First-principles data

La₂RuN₃ (space group No. 71)
functional: r2SCAN
bulk over shear modulus: 1.89
longitudinal sound speed: 6.01 km/s
transverse sound speed: 3.35 km/s
mean sound speed: 3.73 km/s
Debye temperature: 445 K
minimum lattice thermal conductivity: 1.1 W/(m K)

C₁₂H₁₄N₂O₁₀U (space group No. 2)
functional: r²SCAN+rVV10
bulk over shear modulus: 2.06
longitudinal sound speed: 3.00 km/s
transverse sound speed: 1.63 km/s
mean sound speed: 1.82 km/s
Debye temperature: 247 K
minimum lattice thermal conductivity: 0.72 W/(m K)

NdCl₃·6H₂O (space group No. 13)
functional: r²SCAN+rVV10
bulk over shear modulus: 2.55
longitudinal sound speed: 4.06 km/s
transverse sound speed: 2.06 km/s
mean sound speed: 2.31 km/s
Debye temperature: 307 K
minimum lattice thermal conductivity: 0.91 W/(m K)

Ti₃Ir₅ (space group No. 65)
functional: r2SCAN
remark: metallic, and in good metals electrons carry most of the heat
bulk over shear modulus: 2.04
longitudinal sound speed: 5.40 km/s
transverse sound speed: 2.94 km/s
mean sound speed: 3.28 km/s
Debye temperature: 399 K
minimum lattice thermal conductivity: 1.0 W/(m K)